Simulation summary

r2SCAN molecular dynamics gives the recoil ejection of Zr from the surface of clean ZrN(100) surface (kick along the outward normal to the Zr atom, which has 5 Zr-N bonds to the surface and lies 0.14 Å below the highest atom, 0.84 nm² cell at 0 K) (remark: not checked against measurements; the free atom's calculated spin isn't the real one's) an estimated outward translational energy of the desorbed Zr atom after a recoil of 10.39 eV of 0.40 eV and an estimated outward translational energy of the desorbed Zr atom after a recoil of 13.89 eV of 3.94 eV.